First-principles data

Calculations on La2ScTiS6 (P21/c) with r2SCAN meta-GGA yield a quadrupole coupling size (Sc) of 7.10 MHz, a highest NQR line (Sc) of 1.50 MHz, a field gradient Vzz (Ti) of 5.35 ×10²¹ V/m², a field gradient's asymmetry (Ti) of 0.64, a quadrupole coupling size (Ti) of 32.0 MHz and a highest NQR line (Ti) of 6.55 MHz. Calculations on GaZrS (P4/nmm, no. 129) with r2SCAN meta-GGA yield a quadrupole coupling size (Zr) of 3.08 MHz, a highest NQR line (Zr) of 0.923 MHz, a field gradient Vzz (S) of -2.87 ×10²¹ V/m², a field gradient's asymmetry (S) of 0.00, a quadrupole coupling size (S) of 4.81 MHz and a highest NQR line (S) of 2.41 MHz. With r2SCAN+U+rVV10, we obtain for V3ICl7 (P3m1) a quadrupole coupling size (I) of 110 MHz and a highest NQR line (I) of 32.1 MHz. With r2SCAN+rVV10, we obtain for SbI₂Cl (Imm2, no. 44) a quadrupole coupling size (I) of 703 MHz, a highest NQR line (I) of 211 MHz, a field gradient Vzz (Cl) of 22.7 ×10²¹ V/m², a field gradient's asymmetry (Cl) of 0.01, a quadrupole coupling size (Cl) of 44.9 MHz and a highest NQR line (Cl) of 22.4 MHz. Calculations on LiBaGaN2 (C2/m) with r2SCAN meta-GGA yield a quadrupole coupling size (Ba) of 117 MHz, a highest NQR line (Ba) of 64.7 MHz, a field gradient Vzz (Ga) of 3.95 ×10²¹ V/m², a field gradient's asymmetry (Ga) of 0.67, a quadrupole coupling size (Ga) of 16.3 MHz and a highest NQR line (Ga) of 8.76 MHz. With r2SCAN+U, we obtain for SrZnNiF₆ (P3̄1c, no. 163) a quadrupole coupling size (Zn) of 2.63 MHz, a highest NQR line (Zn) of 0.790 MHz, a field gradient Vzz (Ni) of 0.25 ×10²¹ V/m², a field gradient's asymmetry (Ni) of 0.00, a quadrupole coupling size (Ni) of 0.996 MHz and a highest NQR line (Ni) of 0.498 MHz. With r2SCAN+U, we obtain for AlCrW2O8 (P2/c) a quadrupole coupling size (Cr) of 9.02 MHz, a highest NQR line (Cr) of 4.59 MHz, a field gradient Vzz (W) of 10.7 ×10²¹ V/m² and a field gradient's asymmetry (W) of 0.30. With r2SCAN meta-GGA, we obtain for MgZr2Pd9 (P4/mmm) a quadrupole coupling size (Zr) of 0.826 MHz and a highest NQR line (Zr) of 0.248 MHz. Calculations on TiMoB₂ (Pmc2₁, no. 26) with r2SCAN meta-GGA yield a quadrupole coupling size (Mo) of 1.75 MHz and a highest NQR line (Mo) of 0.524 MHz. Calculations on Ba₂NiPuO₆ (Fm3̄m, no. 225) with r2SCAN+U yield a quadrupole coupling size (Ni) of 0.799 MHz, a highest NQR line (Ni) of 0.399 MHz, a field gradient Vzz (O) of 5.86 ×10²¹ V/m², a field gradient's asymmetry (O) of 0.31, a quadrupole coupling size (O) of 3.63 MHz and a highest NQR line (O) of 1.07 MHz. Calculations on SrRhCuGe₂ (I4̄m2, no. 119) with r2SCAN meta-GGA yield a quadrupole coupling size (Ge) of 38.5 MHz and a highest NQR line (Ge) of 6.17 MHz. With r2SCAN meta-GGA, we obtain for SrZn(SO₄)₂ (R3̄, no. 148) a quadrupole coupling size (Zn) of 2.75 MHz, a highest NQR line (Zn) of 0.826 MHz, a field gradient Vzz (S) of -0.25 ×10²¹ V/m², a field gradient's asymmetry (S) of 0.00, a quadrupole coupling size (S) of 0.418 MHz and a highest NQR line (S) of 0.209 MHz. Calculations on Mg₂Au₃Bi (P4/mmm, no. 123) with r2SCAN meta-GGA yield a quadrupole coupling size (Bi) of 114 MHz and a highest NQR line (Bi) of 18.9 MHz. Calculations on HfTiBiP (P3̄m1, no. 164) with r2SCAN meta-GGA yield a quadrupole coupling size (Ti) of 2.38 MHz, a highest NQR line (Ti) of 0.511 MHz, a field gradient Vzz (Bi) of -17.9 ×10²¹ V/m², a field gradient's asymmetry (Bi) of 0.00, a quadrupole coupling size (Bi) of 182 MHz and a highest NQR line (Bi) of 30.4 MHz. Calculations on CaCuN (Cmcm, no. 63) with r2SCAN meta-GGA yield a quadrupole coupling size (Cu) of 57.6 MHz, a highest NQR line (Cu) of 28.8 MHz, a field gradient Vzz (N) of -3.01 ×10²¹ V/m², a field gradient's asymmetry (N) of 0.20, a quadrupole coupling size (N) of 1.49 MHz and a highest NQR line (N) of 1.19 MHz. Calculations on Ba₂Ga₄AlGe₃ (P4̄m2, no. 115) with r2SCAN meta-GGA yield a quadrupole coupling size (Al) of 5.76 MHz and a highest NQR line (Al) of 1.73 MHz. Calculations on CsSrCl₃ (P4/mbm, no. 127) with r2SCAN+rVV10 yield a quadrupole coupling size (Sr) of 7.49 MHz and a highest NQR line (Sr) of 1.25 MHz. With r2SCAN meta-GGA, we obtain for HfZrTiNi₂Pd₂As₄ (Pm, no. 6) a quadrupole coupling size (Zr) of 11.1 MHz, a highest NQR line (Zr) of 3.13 MHz, a field gradient Vzz (Ti) of -1.97 ×10²¹ V/m², a field gradient's asymmetry (Ti) of 0.65, a quadrupole coupling size (Ti) of 11.8 MHz and a highest NQR line (Ti) of 2.41 MHz. With r2SCAN+rVV10, we obtain for La₆ScTe₈ (R3̄, no. 148) a quadrupole coupling size (Sc) of 8.12 MHz and a highest NQR line (Sc) of 1.74 MHz. Calculations on Th₂NbB₆C₃ (P6/mmm, no. 191) with r2SCAN meta-GGA yield a quadrupole coupling size (Nb) of 47.2 MHz, a highest NQR line (Nb) of 7.87 MHz, a field gradient Vzz (B) of 0.90 ×10²¹ V/m², a field gradient's asymmetry (B) of 0.34, a quadrupole coupling size (B) of 0.881 MHz and a highest NQR line (B) of 0.449 MHz. With r2SCAN+rVV10, we obtain for SrGeAs₂ (I4̄2d, no. 122) a quadrupole coupling size (Ge) of 28.0 MHz, a highest NQR line (Ge) of 4.67 MHz, a field gradient Vzz (As) of 17.2 ×10²¹ V/m², a field gradient's asymmetry (As) of 0.97, a quadrupole coupling size (As) of 129 MHz and a highest NQR line (As) of 74.0 MHz. Calculations on ScMnFeB2 (I-4m2) with r2SCAN meta-GGA yield a quadrupole coupling size (Mn) of 14.7 MHz, a highest NQR line (Mn) of 4.42 MHz, a field gradient Vzz (Fe) of 0.50 ×10²¹ V/m², a field gradient's asymmetry (Fe) of 0.00, a field gradient Vzz (B) of 0.29 ×10²¹ V/m² and a field gradient's asymmetry (B) of 0.67. Calculations on Y2O(CN2)2 (C2/c) with r2SCAN meta-GGA yield a quadrupole coupling size (O) of 1.10 MHz and a highest NQR line (O) of 0.329 MHz. Calculations on Cs2SrPbSb2 (Ibam) with r2SCAN+rVV10 yield a quadrupole coupling size (Sr) of 23.2 MHz, a highest NQR line (Sr) of 3.82 MHz, a field gradient Vzz (Pb) of -8.90 ×10²¹ V/m², a field gradient's asymmetry (Pb) of 0.22, a field gradient Vzz (Sb) of -17.8 ×10²¹ V/m² and a field gradient's asymmetry (Sb) of 0.97.